Computed values

crystal & case & functional & remark & O K-edge NEXAFS onset shift referenced to the same atom without the defect [eV] & O K-edge XAS centroid shift vs. the same atom in the defect-free structure [eV] \\
\hline
reduced-density amorphous InGaZnO4 (ρ = 5.24 g cm⁻³) & O atom (neighbours Zn at 1.84 Å (which has 3 O), Ga at 1.86 Å (4 O), Zn at 1.90 Å (4 O); 3.05 Å from the defect) at an O vacancy (charge +2; the missing O was bonded to 2 Ga and 1 Zn; nearest metals Zn at 2.8 Å, Ga at 3.0 Å, Ga at 3.1 Å, Ga at 3.1 Å and Zn at 3.1 Å) & LAK with a full core hole on r2SCAN geometries & such values missed their lab check; a learned potential made the glass; includes a lasting rearrangement of the glass & -0.05 & -0.04 \\